formula	symmetry	system	functional	remark	energy of substitution [eV]
TaNb$_{2}$WS$_{8}$	Pmm2	substitutional antimony impurity at the sulfur site (next to 1 Nb and 2 Ta), on 1 of 16 sublattice sites	GAM	doubtful: it includes the strain energy of another functional's geometry	1.56
Sn$_{3}$Ge$_{3}$Si$_{10}$	Cm	substitutional indium impurity at the germanium site (site 1 of 3), on 1 of 6 sublattice sites	HSE06	doubtful: it includes the strain energy of another functional's geometry	0.87
SiTe2	C2/c	In substituting for Si, 1 in 12	HSE06+D3(BJ)	-	0.16
LaCo4B	P6/mmm	Y substituting for La (18-fold site), 1 in 6	PBEsol	-	-0.71